| Crystal | System | Theory | Remark | Result |
|---|---|---|---|---|
| bare α-quartz SiO2(0001), closed by siloxane bridges | band of the Hf-O stretch of O bonded to Hf and Si (mixed with the Si-O stretch of O bonded to Hf and Si; one mode per cell) at the reacting site after the step Hf(NEtMe)4 → Hf(NEtMe)3* + NEtMe*, 1.4 nm² cell | r2SCAN+rVV10 | the product may have lower forms | d_avg of the bonds involved in the stretching mode 1.940 Å; longitudinal Cartesian force constant between the bonded atoms 21.2 eV/Å²; proportion of the band due to the named motion 34 % |
| H/Si(001)-(2×1) (fully covered apart from the reacting sites) | band of the Si-H stretch of SiH bonded to Ge and two Si (one mode per cell) at the reacting site after the step Cl* + H* → HCl(g) (with one atom from each of two neighbouring top atoms that aren't dimerised (SiH-Cl and GeH-H); each site atom also has an outer H), slab model with a cell area of 2.4 nm² | rev-vdW-DF2 | the product may have lower forms | d_avg of the bonds involved in the stretching mode 1.505 Å |